monoclinic hafnia, V_O-Sr_Hf pair, charge +1, spin 1/2, on the O site with 3 Hf at a mean 2.08 Å, about C1 symmetry, nucleus: Sr with 7 O at 2.29 to 3.08 Å, part of the defect, 2.34 Å from the atom with the most spin by HSE06 (remark: this charge is never the stable one) -> net spin within the atom's Voronoi cell 0.011 electrons, l = 0 projected spin population in the atom's PAW sphere 0.003 electrons, site-projected net spin of p character (PAW sphere) 0.007 electrons, atomic d spin population ρd (PAW sphere) 0.004 electrons, Nf↑ − Nf↓ in the atom's PAW sphere 0.002 electrons
HfSiO4 [I41/amd], Ti on Hf's site next to a vacancy of Si, charge -1, spin 1/2, about C2v symmetry, nucleus: Ti with 6 O at 1.75 to 2.37 Å, part of the defect, 3.43 Å from the atom with the most spin by DD-PBE0 on HSE06 geometries -> net spin within the atom's Voronoi cell 0.000 electrons
4H-silicon carbide [P6₃mc], pair made of vanadium substituting for silicon and chlorine substituting for carbon, 4H polytype, charge +2, spin 1, on the quasi-cubic site of C and the quasi-cubic site of Si, about C3v symmetry, nucleus: V with 4 C at 1.98 to 2.41 Å and 1 Cl at 2.35 Å, part of the defect and with the most spin by PBEsol on HSE06 geometries -> net spin within the atom's Voronoi cell 1.563 electrons
alpha-quartz SiO2 [P3221], Hf on Si's site next to S on O's site, charge -1, spin 1/2, about C1 symmetry, nucleus: Hf with 3 O at 1.94 to 1.97 Å and 1 S at 2.42 Å, part of the defect and with the most spin by PBEsol on HSE06 geometries (remark: this charge is never the stable one) -> net spin within the atom's Voronoi cell 0.373 electrons
InP (indium(III) phosphide), V_P-Sn_In pair, charge +1, spin 1/2, about Cs symmetry, nucleus: In with 3 P at 2.55 to 2.58 Å, with the most spin, mean of 2 alike by PBEsol on HSE06 geometries (remark: this charge is never the stable one) -> net spin within the atom's Voronoi cell 0.149 electrons
monoclinic zirconium dioxide [P2₁/c], Tc_Zr center, charge -3, spin 1, about C1 symmetry, nucleus: Zr with 7 O at 2.05 to 2.29 Å, 3.19 Å from the atom with the most spin by DD-PBE0 on HSE06 geometries (remark: this charge is never the stable one; the ground state is unsure) -> net spin within the atom's Voronoi cell 0.004 electrons
GaP (gallium(III) phosphide), Cu_Ga center, charge 0, spin 1, about C3v symmetry, nucleus: P with 1 Cu at 2.27 Å and 3 Ga at 2.34 Å, 2.27 Å from the atom with the most spin by DD-PBE0 on HSE06 geometries (remark: sensitive to the k-mesh) -> net spin within the atom's Voronoi cell 0.045 electrons
anatase titania, Ni_Ti center, charge +1, spin 1/2, about Cs symmetry, nucleus: Ti with 6 O at 1.93 to 1.98 Å, 5.55 Å from the atom with the most spin by HSE06 (remark: a lower, rearranged state exists) -> net spin within the atom's Voronoi cell -0.002 electrons, atomic d spin population ρd (PAW sphere) -0.002 electrons
Si (silicon), Fᵢ-S_Si pair, charge 0, spin 1/2, about Cs symmetry, nucleus: Si with 4 Si at 2.36 to 2.37 Å, 8.06 Å from the atom with the most spin by HSE06 (remark: probably depends on the cell's size; sensitive to the k-mesh) -> net spin within the atom's Voronoi cell 0.006 electrons, l = 0 projected spin population in the atom's PAW sphere 0.002 electrons, site-projected net spin of p character (PAW sphere) 0.001 electrons
tetragonal rutile stannic oxide, Mo_Sn center, charge 0, spin 1, about C2h symmetry, nucleus: Sn with 6 O at 2.06 to 2.09 Å, 3.72 Å from the atom with the most spin, mean of 4 alike by DD-PBE0 on HSE06 geometries -> net spin within the atom's Voronoi cell 0.005 electrons
HfZrO₄ (HZO) [Pc], V_O-W_Hf pair, polar orthorhombic phase, Hf and Zr in alternate (001) planes, charge -1, spin 1/2, on the O site with 1 Hf and 2 Zr at a mean 2.11 Å, about C1 symmetry, nucleus: Zr with 6 O at 2.02 to 2.27 Å, 3.1 Å from the atom with the most spin by HSE06 (remark: this charge is never the stable one; the ground state is unsure) -> net spin within the atom's Voronoi cell -0.003 electrons, l = 0 projected spin population in the atom's PAW sphere -0.001 electrons, atomic d spin population ρd (PAW sphere) -0.006 electrons
C (carbon) [Fd3̄m], In_C center, charge +1, spin 1, about C3v symmetry, nucleus: C with 3 C at 1.50 Å and 1 In at 1.88 Å, 3.14 Å from the atom with the most spin by r²SCAN on HSE06 geometries -> net spin within the atom's Voronoi cell 0.001 electrons
α-Al2O3 [R-3c], Si on Al's site next to Zr on Al's site, charge -1, spin 1/2, about C1 symmetry, nucleus: Si with 3 O at 1.74 to 1.76 Å, part of the defect, 2.5 Å from the atom with the most spin by DD-PBE0 on HSE06 geometries (remark: this charge is never the stable one) -> net spin within the atom's Voronoi cell 0.014 electrons
Ge (germanium), Pt_Ge center, at the measured lattice, charge -1, spin 1/2, about Cs symmetry, nucleus: Ge with 1 Pt at 2.37 Å and 3 Ge at 2.40 to 2.49 Å, 2.37 Å from the atom with the most spin by HSE06 (remark: sensitive to the k-mesh) -> net spin within the atom's Voronoi cell -0.001 electrons, l = 0 projected spin population in the atom's PAW sphere -0.003 electrons, site-projected net spin of p character (PAW sphere) -0.009 electrons, atomic d spin population ρd (PAW sphere) 0.004 electrons
β-Si3N4 [P63/m], Si on N's site next to Ti on Si's site, charge 0, spin 1/2, on the N site with 3 Si at a mean 1.73 Å, about Cs symmetry, nucleus: Si with 3 N at 1.73 to 1.82 Å and 1 Ti at 2.32 Å, 2.32 Å from the atom with the most spin by PBEsol on HSE06 geometries -> net spin within the atom's Voronoi cell 0.040 electrons
GaAs (gallium(III) arsenide), Hᵢ-B_Ga pair, charge 0, spin 1/2, about C3v symmetry, nucleus: Ga with 4 As at 2.43 to 2.45 Å, 2.43 Å from the atom with the most spin, mean of 3 alike by r²SCAN on HSE06 geometries -> net spin within the atom's Voronoi cell 0.005 electrons